Within r2SCAN, CaPdIn5 (P4/mmm) is found to have an interband ε2 (0.5 eV) of 70, an interband ε2 (0.75 eV) of 56, an interband ε2 (1 eV) of 52, an interband ε2 (1.25 eV) of 40, an interband ε2 (1.5 eV) of 37 and an interband ε2 (2 eV) of 22.

Y6P3TeS2 (C2/m) was studied in r2SCAN, where its interband ε2 (3 eV) equals 5.6 and its interband ε2 (5 eV) equals 8.1.

Y4GaN3 (P63/mmc, #194) was studied in r2SCAN, where its interband ε2 (3 eV) equals 5.4 and its interband ε2 (5 eV) equals 5.3.

Hf4InC2Bi (P-6m2, #187) was studied in r2SCAN, where its interband ε2 (3 eV) equals 10 and its interband ε2 (5 eV) equals 11.

Y3Rh2Sn7 (Cmmm, #65) was studied in r2SCAN, where its interband ε2 (3 eV) equals 14 and its interband ε2 (5 eV) equals 8.8.

Within r2SCAN, La2Pd4AuP3 (P-4m2, #115) is found to have an interband ε2 (0.5 eV) of 58, an interband ε2 (0.75 eV) of 27, an interband ε2 (1 eV) of 22, an interband ε2 (1.25 eV) of 19, an interband ε2 (1.5 eV) of 18 and an interband ε2 (2 eV) of 11.

Within r2SCAN, ZrSnSb (P4/nmm) is found to have an interband ε2 (0.5 eV) of 18, an interband ε2 (0.75 eV) of 19, an interband ε2 (1 eV) of 15, an interband ε2 (1.25 eV) of 14, an interband ε2 (1.5 eV) of 13 and an interband ε2 (2 eV) of 17.

Within r2SCAN, trimanganese carbide (Cmcm, #63) is found to have an interband ε2 (3 eV) of 19 and an interband ε2 (5 eV) of 9.9.

Nb5C2 (C2/c) was studied in r2SCAN, where its interband ε2 (3 eV) equals 17 and its interband ε2 (5 eV) equals 12.

MgCu5Al2 (I41/amd) was studied in r2SCAN, where its interband ε2 (0.5 eV) equals 32, its interband ε2 (0.75 eV) equals 9.2, its interband ε2 (1 eV) equals 4.4, its interband ε2 (1.25 eV) equals 3.1, its interband ε2 (1.5 eV) equals 3.0 and its interband ε2 (2 eV) equals 11.

YRh6Si4 (P-6m2) was studied in r2SCAN, where its interband ε2 (3 eV) equals 15 and its interband ε2 (5 eV) equals 8.8.

MgIn5Ga (P4/mmm, #123) was studied in r2SCAN, where its interband ε2 (3 eV) equals 6.3 and its interband ε2 (5 eV) equals 1.3.

ScPd2AgGa2 (P-3m1, #164) was studied in r2SCAN, where its interband ε2 (3 eV) equals 9.2 and its interband ε2 (5 eV) equals 5.6.

RhPdPtCu (P4mm, #99) was studied in r2SCAN, where its interband ε2 (0.5 eV) equals 103, its interband ε2 (0.75 eV) equals 83, its interband ε2 (1 eV) equals 66, its interband ε2 (1.25 eV) equals 47, its interband ε2 (1.5 eV) equals 35 and its interband ε2 (2 eV) equals 23.

SrLaI4 (C2/c, #15) was studied in r²SCAN+rVV10, where its interband ε2 (0.5 eV) equals 0.65, its interband ε2 (0.75 eV) equals 0.65, its interband ε2 (1 eV) equals 0.60, its interband ε2 (1.25 eV) equals 1.2, its interband ε2 (1.5 eV) equals 2.6 and its interband ε2 (2 eV) equals 1.5.

Within r2SCAN, La2NiSi (R3m, #160) is found to have an interband ε2 (0.5 eV) of 51, an interband ε2 (0.75 eV) of 27, an interband ε2 (1 eV) of 25, an interband ε2 (1.25 eV) of 20, an interband ε2 (1.5 eV) of 18 and an interband ε2 (2 eV) of 16.

Within r2SCAN, MoFeNiRh (I-4m2) is found to have an interband ε2 (3 eV) of 34 and an interband ε2 (5 eV) of 8.6.

Within r2SCAN, HoMn2Si2 (I4/mmm) is found to have an interband ε2 (3 eV) of 13 and an interband ε2 (5 eV) of 8.0.

Within r2SCAN, AgSnGeS4 (Imma, #74) is found to have an interband ε2 (0.5 eV) of 0.06, an interband ε2 (0.75 eV) of 2.3, an interband ε2 (1 eV) of 1.9, an interband ε2 (1.25 eV) of 0.50, an interband ε2 (1.5 eV) of 2.0 and an interband ε2 (2 eV) of 3.1.

Within r2SCAN, Sc2Hf2N3 (C2/m, #12) is found to have an interband ε2 (3 eV) of 8.1 and an interband ε2 (5 eV) of 4.7.

Sc2Rh4Pd2B (I4/mmm, #139) was studied in r2SCAN, where its interband ε2 (0.5 eV) equals 56, its interband ε2 (0.75 eV) equals 40, its interband ε2 (1 eV) equals 24, its interband ε2 (1.25 eV) equals 20, its interband ε2 (1.5 eV) equals 17 and its interband ε2 (2 eV) equals 28.

TmB2C2 (P4/mbm, #127) was studied in r2SCAN, where its interband ε2 (3 eV) equals 4.3 and its interband ε2 (5 eV) equals 4.7.

Pt3CuSi5 (C2/c, #15) was studied in r2SCAN, where its interband ε2 (0.5 eV) equals 104, its interband ε2 (0.75 eV) equals 56, its interband ε2 (1 eV) equals 24, its interband ε2 (1.25 eV) equals 15, its interband ε2 (1.5 eV) equals 11 and its interband ε2 (2 eV) equals 9.3.

Within r2SCAN, Ca3AuZn (C2/m, #12) is found to have an interband ε2 (0.5 eV) of 86, an interband ε2 (0.75 eV) of 49, an interband ε2 (1 eV) of 33, an interband ε2 (1.25 eV) of 18, an interband ε2 (1.5 eV) of 14 and an interband ε2 (2 eV) of 6.9.